DFT results

At the r2SCAN+rVV10 level, NbMo2Te4Se2 (R3m) shows a zz component of the Nb electric-field-gradient tensor in its principal axis system of -7.55 ×10²¹ V/m², a Nb quadrupolar asymmetry parameter ηQ of 0.02, a modulus of the niobium nuclear quadrupole coupling e²Qq/h of 58.4 MHz and a highest NQR transition frequency for Nb of 9.73 MHz.

According to DFT-HSE06, monoclinic UEuI6 (#15) has a calculated bandgap energy of 1.37 eV.

At the DFT-r2SCAN level, monoclinic Pd3CaF9 (#9) shows a band gap pressure coefficient of -33.1 meV/GPa, a calculated bandgap volume deformation potential αV of 1.32 eV, a calculated volume deformation potential of the minimum direct band gap of 1.07 eV, a d ln M/d ln V of -0.09 and a bulk modulus (K) of 40.0 GPa.

At the r2SCAN+U+rVV10 level, triclinic C12H16I3KMnO15 (#1) shows an electron effective mass for density of states calculations of 11 m_e, a conduction band effective density of states Nc at 300 K of 9.5e+20 cm⁻³, an energy difference from the first conduction band to the next with the same spin of 1.47 eV, an energy of the opposite-spin conduction band minimum above the CBM of 0.00 eV, an effective hole mass of 1.8 m_e and a hole density-of-states effective mass of 4.0 m_e.

According to DFT-r2SCAN, triclinic PdCu2O4 (#2) has a bulk-to-shear modulus ratio of 2.70, a longitudinal wave velocity of 5.99 km/s, a vt of 2.99 km/s, an average sound speed v_avg of 3.35 km/s, a ΘD of 455 K and a κL,min of 1.4 W m-1 K-1.

According to DFT-r2SCAN, antimony-121 Mössbauer spectra of monoclinic La2Ca3Sb3O14 (#12) has a site-averaged isomer shift δIS (rel. to InSb) of 8.14 mm/s.

At the r2SCAN+rVV10 level, rhombohedral BiPr3Cs4S8 (#166) shows a formation enthalpy of -1.82 eV atom⁻¹.

At the DFT-r2SCAN level, tetragonal Re3Nb2Hf (#123) shows a D(EF) of 0.62 per eV per atom.

At the DFT-r2SCAN level, tetragonal TlCo13La6 (#140) shows a lanthanum 5d density of states at the Fermi energy per eV per lanthanum atom of 0.55, a lanthanum 4f density of states at the Fermi energy per eV per lanthanum atom of 0.064, a cobalt 3d density of states at the Fermi energy per eV per cobalt atom of 0.59, a thallium 6s density of states at the Fermi energy per eV per thallium atom of 0.011 and a thallium 6p density of states at the Fermi energy per eV per thallium atom of 0.53.

At the DFT-r2SCAN level, δ-lithium metaaluminate shows an ab-plane hole mass of 1.1 m_e and a hole effective mass along [001] of 11 m_e.

According to DFT-r2SCAN, monoclinic ReK4O4 (#12) has a modulus of the oxygen nuclear quadrupole coupling e²Qq/h of 2.96 MHz and a highest NQR transition frequency for O of 0.849 MHz.

At the r2SCAN+U+rVV10 level, trigonal CrSrRbCl6 (#163) shows a zz component of the Cl electric-field-gradient tensor in its principal axis system of 11.5 ×10²¹ V/m², a Cl quadrupolar asymmetry parameter ηQ of 0.29, a modulus of the chlorine nuclear quadrupole coupling e²Qq/h of 22.8 MHz and a highest NQR transition frequency for Cl of 11.5 MHz.

At the r2SCAN+rVV10 level, triclinic PaHCl6 (#2) shows a splitting of the top two valence bands of 0.18 eV.

According to r2SCAN+rVV10, monoclinic CeK3Sb2Te6 (#12) has a size of the spin moment per cerium atom with spin-orbit interaction included of 1.01 Bohr magnetons and a total spin moment (SOC included) of 0.99 μB per formula unit.

According to r2SCAN+U, CoAs2O6 (P-31m) has a bulk-to-shear modulus ratio of 1.96, a longitudinal wave velocity of 7.08 km/s, a vt of 3.90 km/s, an average sound speed v_avg of 4.35 km/s, a ΘD of 603 K and a κL,min of 1.8 W m-1 K-1.

At the r2SCAN+rVV10 level, monoclinic CuS2Cl (#14) shows an electron effective mass m* of 1.60 m_e.

At the DFT-r2SCAN level, rhombohedral Mn4SbSe8 (#166) shows a Drude plasma energy ħΩ_p of 1.76 eV, an rms band velocity at the Fermi level of 3.15 ×10⁵ m/s, a product of electrical resistivity ρ and carrier mean free path λ of 53.5 ×10⁻¹⁶ Ω m², a minimum plasma energy ħω_p of 1.47 eV, a Drude plasma energy (maximum over directions) of 1.88 eV and a ρ × λ (best axis) of 47.4 ×10⁻¹⁶ Ω m².

At the DFT-r2SCAN level, hexagonal SnAl5Ba5 (#187) shows a C11 of 58.1 GPa, a C12 of 12.3 GPa, a C13 of 21.3 GPa, a C33 of 60.6 GPa and a C44 of 18.5 GPa.

According to DFT-r2SCAN, orthorhombic Ga2Sr4Ba (#65) has a net spin moment of 0.00 μB per atom.

According to DFT-r2SCAN, tetragonal Pt6ZrY (#123) has a distance between nearest platinum atoms of 2.82 Å, a distance between the nearest zirconium and platinum atoms of 2.82 Å and a distance between the nearest yttrium and platinum atoms of 2.87 Å.

According to DFT-r2SCAN, Y3CuAl2 (P4/mmm) has a 4d-projected electron count per Y site in the occupied bands of 2.2, an occupied Y 4d band centre relative to EF of -1.96 eV, a 3d-projected electron count per Cu site in the occupied bands of 9.7, an occupied Cu 3d band centre relative to EF of -3.12 eV, a 3p-projected electron count per Al site in the occupied bands of 2.3 and an occupied Al 3p band centre relative to EF of -2.00 eV.

At the DFT-r2SCAN level, monoclinic PuBeCeN3 (#11) shows a zz component of the Be electric-field-gradient tensor in its principal axis system of -0.39 ×10²¹ V/m², a Be quadrupolar asymmetry parameter ηQ of 0.10, a modulus of the beryllium nuclear quadrupole coupling e²Qq/h of 0.496 MHz and a highest NQR transition frequency for Be of 0.248 MHz.

According to DFT-r2SCAN, hexagonal InSc4GeN2 (#187) has an average partial charge on scandium by Bader partitioning of 1.61 e, an average partial charge on indium by Bader partitioning of -1.15 e, an average partial charge on germanium by Bader partitioning of -1.28 e and an average partial charge on nitrogen by Bader partitioning of -2.01 e.

According to r2SCAN+rVV10, trigonal Au2SbTe2 (#164) has a mean Bader basin volume V_Bader of Au of 22.5 Å3, a mean Bader basin volume V_Bader of Sb of 22.1 Å3 and a mean Bader basin volume V_Bader of Te of 30.0 Å3.

According to DFT-r2SCAN, Cs2SeF6 (P-3m1) has a zz component of the Cs electric-field-gradient tensor in its principal axis system of 1.72 ×10²¹ V/m², a Cs quadrupolar asymmetry parameter ηQ of 0.00, a modulus of the cesium nuclear quadrupole coupling e²Qq/h of 0.142 MHz, a highest NQR transition frequency for Cs of 0.030 MHz, a zz component of the Se electric-field-gradient tensor in its principal axis system of 0.28 ×10²¹ V/m² and a Se quadrupolar asymmetry parameter ηQ of 0.00.

According to r2SCAN+rVV10, monoclinic PaCs3Se3 (#12) has a net spin moment of 0.14 μB per atom.

At the r2SCAN shifted to the HSE06 gap level, monoclinic PdLi2O3 (#12) shows a long-wavelength limit of the optical refractive index n∞ of 2.44, an optical permittivity ε_opt of 5.94, an optical constant n at 589 nm of 2.59, a Δn(λ → ∞) of 0.164, a birefringence at a wavelength of 589 nm of 0.192 and a constringence of 12.

According to DFT-r2SCAN, orthorhombic La4As2O3S6 (#45) has a mean Bader basin volume V_Bader of La of 19.8 Å3, a mean Bader basin volume V_Bader of As of 23.5 Å3, a mean Bader basin volume V_Bader of O of 12.9 Å3 and a mean Bader basin volume V_Bader of S of 28.9 Å3.

At the DFT-r2SCAN level, cubic IrRuFeSi (#216) shows a 3d-projected electron count per Fe site in the occupied bands of 6.5, an occupied Fe 3d band centre relative to EF of -4.41 eV, a 4d-projected electron count per Ru site in the occupied bands of 7.6, an occupied Ru 4d band centre relative to EF of -3.49 eV, a 5d-projected electron count per Ir site in the occupied bands of 8.1 and an occupied Ir 5d band centre relative to EF of -4.35 eV.

At the DFT-r2SCAN level, hexagonal Zr6Ge2Si (#189) shows a zz component of the Ge electric-field-gradient tensor in its principal axis system of 6.77 ×10²¹ V/m², a Ge quadrupolar asymmetry parameter ηQ of 0.00, a modulus of the germanium nuclear quadrupole coupling e²Qq/h of 32.1 MHz, a highest NQR transition frequency for Ge of 5.35 MHz, a zz component of the Si electric-field-gradient tensor in its principal axis system of -1.97 ×10²¹ V/m² and a Si quadrupolar asymmetry parameter ηQ of 0.00.

According to DFT-r2SCAN, rhombohedral HgTl3Rb3F8 (#166) has an ab-plane effective electron mass of 0.94 m_e and an effective electron mass in the c direction of 0.62 m_e.

At the r2SCAN+rVV10 level, monoclinic BiCeRb2Se4 (#10) shows a DOS-weighted average of E − E_VBM over occupied Bi 6s states of -11.14 eV, a 6p-projected electron count per Bi site in the occupied bands of 2.2, a 4p-projected electron count per Se site in the occupied bands of 4.8 and a DOS-weighted average of E − E_VBM over occupied Se 4p states of -2.71 eV.